Q: What does r2SCAN+rVV10 give for V$_{4}$SeS$_{7}$ in No. 186?
A: The bulk modulus is 48 GPa.

Q: What does GGA-PBE give for Zn$_{2}$VO$_{4}$ in No. 74?
A: The bulk modulus is 158 GPa.

Q: What does r2SCAN+rVV10 give for RbAuTe in P63/mmc?
A: The bulk modulus is 34 GPa.

Q: What does r2SCAN meta-GGA give for δ-LiAlO$_{2}$?
A: The bulk modulus is 171 GPa.

Task: estimate the GGA-PBE result for A15 Ti$_{3}$Pt.
Answer: bulk modulus 158 GPa

Task: estimate the r2SCAN meta-GGA result for HfBeSi in P63/mmc.
Answer: bulk modulus 153 GPa

Task: estimate the r2SCAN meta-GGA result for TlLaF$_{6}$ in No. 11.
Answer: bulk modulus 83 GPa

Q: What does r2SCAN meta-GGA give for SrNiF$_{6}$ in No. 166?
A: The bulk modulus is 67 GPa.

Q: What does r2SCAN meta-GGA give for Ta2Nb3As2P3 in P63/mmc?
A: The bulk modulus is 189 GPa.

Task: estimate the r2SCAN+rVV10 result for CaP4O11 in P21/c.
Answer: bulk modulus 32 GPa

Task: estimate the r2SCAN meta-GGA result for RbLiO in No. 129.
Answer: bulk modulus 20 GPa

Q: What does r2SCAN meta-GGA give for TaRe in Pm-3m?
A: The bulk modulus is 299 GPa.